Formula  Space group  Case  Theory  Remark  Result
InGa$_{2}$P$_{3}$  Imm2  at a (001) biaxial strain of -1%, indices referred to the ordered structure's axes  GGA-PBEsol  -  lattice parameter a 3.897 Å; b-axis lattice constant 11.71 Å; lattice constant c 5.648 Å
Si$_{8}$Ge$_{7}$S  R3m  long dopant–dopant distance  GGA-PBEsol  -  lattice parameter a 7.901 Å; lattice constant c 38.06 Å; d$_{min}$(S–S) 4.657 Å
CrMoN2  P-3m1  -  GGA-PBE  doubtful  DOS near E$_{F}$ (about ±0.4 eV) 0.685 states/eV per atom
Y$_{3}$Ti$_{5}$CdSi$_{6}$  P31m  -  GGA-PBEsol  -  E$_{form}$ -0.40 eV/atom